Computed values

[r2SCAN meta-GGA] Sc2Cu6Al5 intermetallic (space group Pm-3, cubic): 11 component of the elastic stiffness tensor in Voigt notation = 225 GPa, 12 component of the elastic stiffness tensor in Voigt notation = 73.2 GPa, 44 component of the elastic stiffness tensor in Voigt notation = 90.0 GPa
[r2SCAN+U] LaNiPoO6 (space group C2): enthalpy of formation = -1.73 eV/atom
[r2SCAN meta-GGA] LaPdPt2Ga2 (space group P-3m1) (remark: metallic, and in good metals electrons carry most of the heat): Pugh ratio (K/G) = 3.19, longitudinal sound velocity = 3.97 km/s, transverse sound velocity = 1.87 km/s, Debye sound velocity vD = 2.10 km/s, θD = 235 K, amorphous limit of the lattice thermal conductivity = 0.61 W/mK
[r2SCAN+U] ilmenite-type NiMnO3 (space group R-3): 11 component of the elastic stiffness tensor in Voigt notation = 374 GPa, 12 component of the elastic stiffness tensor in Voigt notation = 138 GPa, 13 component of the elastic stiffness tensor in Voigt notation = 132 GPa, 33 component of the elastic stiffness tensor in Voigt notation = 311 GPa, 44 component of the elastic stiffness tensor in Voigt notation = 104 GPa, 14 component of the elastic stiffness tensor in Voigt notation = -0.6 GPa
[r2SCAN meta-GGA] Mg3Rh3CuGa2 intermetallic (space group P-62m, hexagonal): average Bader charge of Mg = 1.59 e, average Bader charge of Rh = -1.21 e, average Bader charge of Cu = -1.12 e, average Bader charge of Ga = 0.00 e
[r2SCAN+rVV10] cesium rubidium gold antimonide (Cs3RbAu2Sb2) (space group Pm, monoclinic): average electron effective mass = 0.52 m_e
[r2SCAN+rVV10] rubidium protactinium fluoride (RbPaF6) (space group Cmme, orthorhombic): effective mass of holes in the b direction = 4.0 m_e, mh* along a = 7.7 m_e, effective hole mass along the crystallographic c axis = 25 m_e
[r2SCAN meta-GGA] La3Ga2 intermetallic (space group P4/mbm, tetragonal): Ga-site Vzz = -0.98 ×10²¹ V/m², EFG asymmetry parameter η at the Ga site = 0.20, absolute value of the nuclear quadrupole coupling constant of gallium = 4.05 MHz, position of the highest-frequency peak in the gallium NQR spectrum = 2.04 MHz
[r2SCAN meta-GGA] Zr3Co2In7 intermetallic (space group Cmmm, orthorhombic): maximum spin moment within an atomic sphere = 0.86 μB
[r2SCAN+rVV10 shifted to the HSE06 gap] thallium mercury indium bromide (TlHg2InBr4) (space group P1, triclinic): static index of refraction (electronic only) = 2.31, ion-clamped dielectric constant = 5.36, real refractive index (589 nm) = 2.60, static electronic birefringence = 0.221, birefringence Δn at 589 nm = 0.477, direct absorption edge (α = 1 μm⁻¹) = 2.35 eV
[r2SCAN meta-GGA] YMnNi4 intermetallic (space group F-43m, cubic): enthalpy of formation = -0.32 eV/atom
[r2SCAN meta-GGA] MgZr2Ni2 (space group P4/mbm): perceptual lightness L* = 77, color coordinate a* = 5, colour coordinate b* = -2, CIE 1976 a,b chroma = 5